Computed values

formula & space group & case & method & remark & result \\
\hline
Sc$_{3}$Ir$_{2}$In$_{3}$ & No. 189 & in the unit cell of Ti$_{3}$Ir$_{2}$In$_{3}$ & mBEEF & - & computed band-gap energy 0.00 eV \\
ordered Sr$_{0.5}$Ca$_{0.5}$F$_{2}$ & No. 123 & - & HSE12 & - & computed band-gap energy 9.62 eV \\
V2Ag3Zn & P4/mmm & - & PBEsol & not the ground state; doubtful & ρ$_{0λ}$ along c 12.59 10⁻¹⁶ Ω m² \\
Cd$_{2}$AgAlTe$_{4}$ & No. 121 & - & LDA & - & E$_{f}$ -0.31 eV per atom \\
TiZn$_{2}$Si & No. 123 & - & r²SCAN+D3(BJ)-ATM & - & in-plane ρλ product 13.23 10⁻¹⁶ Ω m²; ρ$_{0λ}$ along c 18.92 10⁻¹⁶ Ω m² \\
K$_{2}$GaH$_{5}$ & No. 123 & in the unit cell of K$_{2}$AlH$_{5}$ & GW (G0W0@HSE06) & - & computed lowest direct band-gap energy E$_{dir}$ 3.983 eV \\
Ti$_{3}$Ru$_{4}$Ta & No. 47 & - & PBEsol & - & θ$_{D}$ from the mean sound velocity 448.6 K \\
Al$_{3}$GaP$_{2}$AsSb & No. 25 & - & SCAN & - & atomic volume 23.0 Å³ per atom \\
chalcopyrite AgAlSe2 & I-42d & - & PBEsol & without LO-TO splitting & maximum zone-center phonon frequency (no LO-TO splitting) 352 1/cm \\
CaCuZnAl & No. 160 & - & r²SCAN & - & D(E) averaged from about 0.2 eV below to about 0.2 eV above E$_{F}$ 0.390 states/eV per atom; ⟨v$_{F}$⟩ 6.947 10⁵ m/s; orientationally averaged unscreened plasma frequency 5.641 eV; bare in-plane plasma frequency ω$_{p}$,ab 6.368 eV; bare c-axis plasma frequency ω$_{p}$,c 3.792 eV; direction-averaged ρλ 13.36 10⁻¹⁶ Ω m² \\
TaHfRu$_{6}$ & No. 123 & - & r²SCAN & - & E$_{f}$ -0.20 eV per atom \\
Zn$_{4}$InGaO$_{7}$ & No. 194 & -2.4% biaxial strain parallel to (11-20) & PBEsol & doubtful & static dielectric constant 11.1 \\
Lu$_{2}$Sn & No. 194 & - & HSE06 & - & computed band-gap energy 0.00 eV \\
CsRb$_{2}$GaF$_{6}$ & No. 2 & - & PBEsol & - & relative permittivity ε$_{r}$ (electronic contribution, averaged over directions) 2.203; static refractive index n(0) averaged over directions 1.484 \\
Hf3ZrO & Pm-3m & - & PBEsol & - & D(E) averaged from about 0.2 eV below to about 0.2 eV above E$_{F}$ 0.678 states/eV per atom; shear modulus (VRH average) 79.10 GPa; modulus of elasticity (Hill average) 200.9 GPa; c$_{11}$ 225.9 GPa; c$_{12}$ 105.6 GPa; c$_{44}$ 94.98 GPa \\
Fe5Ge & Cmmm & - & r²SCAN & - & D(E) averaged from about 0.2 eV below to about 0.2 eV above E$_{F}$ 0.547 states/eV per atom; spin polarization near E$_{F}$ -40.58 %; maximum local spin moment 2.805 μ_B \\
CuIn$_{3}$Sb$_{2}$S$_{2}$ & No. 115 & - & PBEsol & - & c$_{33}$ 59.47 GPa; c$_{44}$ 23.32 GPa; Poisson's ratio ν$_{H}$ in the Hill approximation 0.347; isotropic aggregate V$_{P}$ 3.791 km/s; speed of sound (shear waves, polycrystal) 1.835 km/s; θ$_{D}$ from the mean sound velocity 204.5 K \\
Ta$_{4}$W$_{2}$Mo$_{3}$ & No. 164 & - & r²SCAN & - & atomic volume 16.6 Å³ per atom \\
Ba2Cu3S5 & Cmmm & +1% biaxial strain in the (001) plane & PET-MAD-S 1.6 (machine-learned potential) & - & lowest zone-center optical phonon frequency (negative if imaginary) 37.54 1/cm \\
InGa$_{3}$Al$_{3}$Sb$_{7}$ & No. 160 & - & PBEsol & - & E$_{f}$ -0.10 eV per atom \\
MgIr4Zn2Ga & P4/mmm & - & MACE-MPA-0 (machine-learned potential) & without LO-TO splitting & maximum zone-center phonon frequency (no LO-TO splitting) 328 1/cm \\
TiFeO$_{3}$ & No. 38 & - & mBEEF & - & computed band-gap energy 0.00 eV \\
MnNi$_{2}$CuN & No. 123 & - & LDA & not the ground state & atomic volume 10.1 Å³ per atom \\
Pb$_{5}$SSe$_{2}$Te$_{2}$ & No. 160 & - & PBEsol & - & atomic volume 29.7 Å³ per atom \\
RuSi & No. 62 & - & r²SCAN & - & D(E) averaged from about 0.2 eV below to about 0.2 eV above E$_{F}$ 0.647 states/eV per atom \\
ordered GeS$_{0.5}$Te$_{0.5}$ & No. 8 & +0.5% biaxial strain parallel to (001) & WC & - & computed band-gap energy 0.42 eV \\
RuNiAgAl$_{2}$ & No. 107 & +2.25% biaxial strain parallel to (001) & v2-sregTM & - & computed band-gap energy 0.00 eV \\
Lu$_{2}$PdAg & No. 123 & - & WC & doubtful & D(E) averaged from about 0.2 eV below to about 0.2 eV above E$_{F}$ 0.570 states/eV per atom; ⟨v$_{F}$⟩ 6.554 10⁵ m/s \\
Mg$_{2}$ZnSe$_{2}$Te & No. 119 & - & r²SCAN & - & lowest zone-center optical phonon frequency (negative if imaginary) 53.94 1/cm \\
PtSeTe & No. 164 & under uniaxial strain of -2.25% in the [1-100] direction & r²SCAN+D3(BJ) & - & D(E) averaged from about 0.2 eV below to about 0.2 eV above E$_{F}$ 0.351 states/eV per atom; energy relative to the unstrained structure 4.285 meV atom⁻¹; uniaxial stress (tension positive) -2.705 GPa \\
V$_{2}$In$_{3}$ & No. 12 & - & HSE06 & - & D(E) averaged from about 0.2 eV below to about 0.2 eV above E$_{F}$ 0.348 states/eV per atom; shear modulus (VRH average) 41.55 GPa; modulus of elasticity (Hill average) 107.8 GPa; Poisson's ratio ν$_{H}$ in the Hill approximation 0.297; isotropic aggregate V$_{P}$ 4.305 km/s; speed of sound (shear waves, polycrystal) 2.312 km/s \\
Ba$_{4}$BiSbO$_{8}$ & No. 65 & - & BEEF-vdW & - & CBM effective mass 0.49 m0 \\